DFT results

| formula | case | theory | remark | result |
|---|---|---|---|---|
| H-capped germanium (100)-(2×1) surface, one H on each atom of the dimers | reaction Ge-H* + MoF6 → Ge-MoF5* + HF, 1.28 nm² cell | HSE06-D3(BJ)//r2SCAN+rVV10 | r2SCAN+rVV10 missed its lab check on barriers; the path was followed in a higher electronic state | transition-state energy (relative to the separated reactants) 0.79 eV |
| clean Cu(111) | reaction [C7H8N]* + Ru(EtCp)2 → EtCp* + [C7H8N]Ru(EtCp) (Ru(EtCp)2 = bis(ethylcyclopentadienyl)ruthenium) at a full inhibitor layer of p-toluidine (bound by toluidine → C7H8N* + ½ H2; 4.0 per nm²), 1.48 nm² cell | r2SCAN+rVV10 | not checked against measurements; a higher saddle may lie on the way; a surface atom is drawn up, over an unknown barrier; an inhibitor lifts off the surface, over an unknown barrier; from a constrained structure, not a true saddle; the products lie above the transition state | transition-state energy (relative to the separated reactants) 3.75 eV |
| pristine (100) surface of TiN | reaction MoCl5 → MoCl5* (between the inhibitors) at a full inhibitor layer of benzenethiol (bound by PhSH → C6H5S* + ½ H2; 2.8 per nm²), 1.78 nm² cell | optB88-vdW//r2SCAN+rVV10 | not checked against measurements; a lower path may exist; the inhibitors move aside, over an unknown barrier; the top may be a constrained point on the way into the layer | transition-state energy (relative to the separated reactants) -0.81 eV; activation barrier (from the adsorbed state) 1.97 eV |
| amorphous HfO2 with 6.7 OH per nm² | reaction O-[C3H9Si]* + ZrCl4 → O-ZrCl3* + [C3H9Si]Cl at a full inhibitor layer of (dimethylamino)trimethylsilane (bound by SiMe3(NMe2) + H* → SiC3H9* + C2H7N; 2.5 per nm²), 1.19 nm² cell | r2SCAN+rVV10 | not checked against measurements; one patch of a glass that a learned potential made | transition-state energy (relative to the separated reactants) -0.01 eV; activation barrier (from the adsorbed state) 1.21 eV; reaction energy (from the separated reactants to the adsorbed products) -1.34 eV; reaction energy (from the separated reactants to the separated products) -0.98 eV |
| bare Ru(0001) | reaction [C11H26NSi]* + HfCp(NMe2)3 → NMe2* + [C11H26NSi]Hf(C5H5)(NMe2)2* (HfCp(NMe2)3 = (cyclopentadienyl)tris(dimethylamido)hafnium) at a full inhibitor layer of (dimethylamino)dimethyl(octyl)silane (bound by SiMe2(nOct)(NMe2) → SiC12H28N* + ½ H2; 1.9 per nm²), less one molecule per cell,, 1.57 nm² cell | rev-vdW-DF2//r2SCAN+rVV10 | not checked against measurements; from a constrained structure, not a true saddle; the reference layer relaxed to a lower form | transition-state energy (relative to the separated reactants) 2.19 eV; activation barrier (from the adsorbed state) 3.31 eV |
| amorphous SiO2 with 4.1×10¹⁴ OH/cm² | reaction O-H* + Mo(MeCp)(CO)2(NO) → O-Mo(CO)2(NO)* + MeCpH (Mo(MeCp)(CO)2(NO) = dicarbonyl(methylcyclopentadienyl)(nitrosyl)molybdenum) at a full inhibitor layer of bis(dimethylamino)dimethylsilane (bound by SiMe2(NMe2)2 + H* → SiC4H12N* + C2H7N; 2.1 per nm²), less one molecule per cell,, 1.45 nm² cell | HSE06-D3(BJ)//r2SCAN+rVV10 | not checked against measurements; a higher saddle may lie on the way; an unconfirmed saddle; one patch of a glass that a learned potential made; the reference layer relaxed to a lower form; the slab has a lower form | transition-state energy (relative to the separated reactants) 0.94 eV; activation barrier (from the adsorbed state) 1.79 eV; shift of the transition-state energy by the inhibitor (inhibited less uninhibited surface, each at its best site) 0.39 eV |
| hydroxylated m-ZrO2(-111) with 4.5 bridging OH/nm² | reaction O-H* + Zr(NMe2)4 → O-Zr(NMe2)3* + HNMe2 (Zr(NMe2)4 = tetrakis(dimethylamido)zirconium) at a full inhibitor layer of aniline (bound by aniline + OH* → C6H6N* + H2O; 2.3 per nm²), less one molecule per cell,, 1.33 nm² cell | ωB97M-V//r2SCAN+rVV10 | not checked against measurements; other bonds change too | transition-state energy (relative to the separated reactants) -2.37 eV; activation barrier (from the adsorbed state) 0.09 eV; shift of the transition-state energy by the inhibitor (inhibited less uninhibited surface, each at its best site) 0.34 eV; reaction energy (from the separated reactants to the adsorbed products) -2.62 eV; reaction energy (from the separated reactants to the separated products) -2.57 eV |
| clean Mo(110) | reaction Si(OH)(OtBu)3 → Si(OtBu)3* + OH* (Si(OH)(OtBu)3 = tris(tert-butoxy)(hydroxy)silane) at a full inhibitor layer of (dimethylamino)trimethylsilane (bound by SiMe3(NMe2) → SiC5H14N* + ½ H2; 2.0 per nm²), less one molecule per cell,, 1.54 nm² cell | rev-vdW-DF2//r2SCAN+rVV10 | not checked against measurements; from a constrained structure, not a true saddle | transition-state energy (relative to the separated reactants) 0.00 eV; activation barrier (from the adsorbed state) 1.03 eV; shift of the transition-state energy by the inhibitor (inhibited less uninhibited surface, each at its best site) 1.58 eV |
| bare W(110) | reaction [C6H6N]* + Hf(MeCp)2Me2 → Me* + [C6H6N]Hf(MeCp)2Me* (Hf(MeCp)2Me2 = dimethylbis(methylcyclopentadienyl)hafnium) at a full inhibitor layer of aniline (bound by aniline → C6H6N* + ½ H2; 2.7 per nm²), 1.48 nm² cell | r2SCAN+rVV10 | not checked against measurements | transition-state energy (relative to the separated reactants) 0.19 eV; activation barrier (from the adsorbed state) 1.08 eV; reaction energy (from the separated reactants to the adsorbed products) -1.07 eV |
| amorphous Al2O3 with 7.2 OH per nm² | reaction O-[C8H11O2Si]* + MoCl5 → O-MoCl4* + [C8H11O2Si]Cl at a full inhibitor layer of trimethoxy(phenyl)silane (bound by SiPh(OMe)3 + H* → SiC8H11O2* + CH4O; 1.8 per nm²), 1.11 nm² cell | rev-vdW-DF2//r2SCAN+rVV10 | not checked against measurements; an unconfirmed saddle; one patch of a glass that a learned potential made; the slab has a lower form | transition-state energy (relative to the separated reactants) 0.15 eV; activation barrier (from the adsorbed state) 0.93 eV |
| hexagonal La2O3(0001) surface with a hydroxyl density of 10.0 OH/nm² | reaction [C4H9S]* + Ru(EtCp)2 → EtCp* + [C4H9S]Ru(EtCp) (Ru(EtCp)2 = bis(ethylcyclopentadienyl)ruthenium) at a full inhibitor layer of butanethiol (bound by BuSH + OH* → C4H9S* + H2O; 5.8 per nm²), 1.20 nm² cell | r2SCAN+rVV10 | not checked against measurements; from a constrained structure, not a true saddle; the slab has a lower form; the surface has many forms, and lower ones may exist | transition-state energy (relative to the separated reactants) 10.01 eV |
| amorphous MoO3 with 4.1 OH per nm² (a model of molybdenum's native oxide), carrying the product of Ru(cymene)(chd) → Ru(cymene)* + chd | reaction Ru(cymene)* + H2 → RuH(cymene)* + H* (with that H on an atom that held the fragment), 1.46 nm² cell | optB88-vdW//r2SCAN+rVV10 | not checked against measurements; a lower path may exist; from a constrained structure, not a true saddle; one patch of a glass that a learned potential made; the precursor's own reaction is doubtful | transition-state energy (relative to the separated reactants) 0.13 eV |